DFT results

Task: estimate the r²SCAN+rVV10 result for the etch step *Ge + *OH + HCl(g) → *Ge-Cl + H2O(g) (HCl turning OH into H2O; once the site has reacted with 1 HCl) on bare (110)-oriented rutile GeO2 surface (1.07 nm² slab model) (remark: sensitive to the slab's thickness).
Answer: length of the newly formed Ge–Cl bond in the product 2.18 Å